Calculated properties

r2SCAN + SOC run on YCoP [P-6m2] finished: magnetic anisotropy energy density = 0.071 MJ/m³, magnetic anisotropy ΔE = 0.023 meV per magnetic atom
r2SCAN + SOC run on rhombohedral Sr2NiRh [R3m] finished: magnetic anisotropy energy density = -0.045 MJ/m³, magnetic anisotropy ΔE = -0.017 meV per magnetic atom
r2SCAN + SOC run on W2NiPt8 [C2/m] finished: magnetic anisotropy energy density = 0.67 MJ/m³, magnetic anisotropy ΔE = 0.69 meV per magnetic atom
r2SCAN + SOC run on AlCr2VS6 [R3] finished: magnetic anisotropy energy density = -0.083 MJ/m³, magnetic anisotropy ΔE = -0.030 meV per magnetic atom
r2SCAN + SOC run on VFeB3 [Cmcm] finished: magnetic anisotropy energy density = 0.34 MJ/m³, magnetic anisotropy ΔE = 0.084 meV per magnetic atom
r2SCAN + SOC run on tetragonal FeRh4ZnGa2 [P4/mmm] finished: magnetic anisotropy energy density = 0.14 MJ/m³, magnetic anisotropy ΔE = 0.092 meV per magnetic atom, μ₀H_a = 0.71 T
r2SCAN + SOC run on tetragonal Ca2MnPt3Ge4 [P-4m2] finished: magnetic anisotropy energy density = 0.73 MJ/m³, magnetic anisotropy ΔE = 0.85 meV per magnetic atom, μ₀H_a = 8.5 T, magnetic hardness parameter κ = 4.45, theoretical maximum energy product = 9 kJ/m³
r2SCAN + SOC run on TaMn2FeC [P4/mmm] finished: magnetic anisotropy energy density = 1.39 MJ/m³, magnetic anisotropy ΔE = 0.16 meV per magnetic atom